| Formula | Space group | System | Theory | Remark | Result |
|---|---|---|---|---|---|
| Zr3HfO8 | P-4m2 | -1.5% biaxial strain in the (110) plane | PBEsol | - | energy relative to the unstrained cell 6.949 meV/atom; mean in-plane stress, positive in tension -6.909 GPa |
| AlBNAs | P$\bar{6}$m2 | - | HSE06@PBE | - | calculated smallest direct gap 1.032 eV |
| ordered Ge$_{0.375}$Si$_{0.625}$ | P3m1 | -3% biaxial strain in the (0001) plane, other dimensions held | GFN1-xTB (tight binding) | doubtful: the gap is so narrow that the bands may be crossed or inverted | calculated band gap 0.12 eV |
| L10 PtNi | P4/mmm | - | LDA | without LO-TO splitting | top optical phonon 263 cm-1 |
| Hg2AsBr | P3m1 | - | optB88-vdW | - | lowest optical phonon at the zone centre (negative if imaginary) 21.12 cm⁻¹ |
| Ta$_{2}$Mo$_{2}$S$_{7}$Se | P3m1 | on the lattice of Mo2V2S7Se | PBE+D3(BJ) | - | mean distance to the nearest neighbour 2.425 Å; mean distance from the Ta site to its 6 nearest neighbours 2.463 Å |
| Zn$_{2}$CuO$_{3}$ | I$\bar{4}$m2 | - | PBEsol | - | volume 11.6 Å³/atom |
| Nb$_{2}$BiKO$_{6}$ | Pmm2 | - | r2SCAN | - | density of states within about 0.2 eV of the Fermi level 0.358 states/eV per atom |
| ZnNaHI$_{2}$ | Pmmm | - | HSE06@PBE | - | calculated band gap 1.19 eV |
| Hg2SSe | P3m1 | -2% biaxial strain in the (0001) plane | WC | - | volume 27.3 Å³/atom |
| LiInO | P4/mmm | at 7.5 GPa | PBEsol | - | density of states within about 0.2 eV of the Fermi level 0.134 states/eV per atom |
| w-BN | P6$_{3}$mc | -0.75% biaxial strain in the (0001) plane | PBE | - | strain normal to the (0001) plane 0.087 % |